{"formula": "orthorhombic LaFeO3", "sg": "Pnma", "case": "(101) surface", "xc": "r²SCAN", "adsorption energy (E_ads) of OH [eV]": -0.59}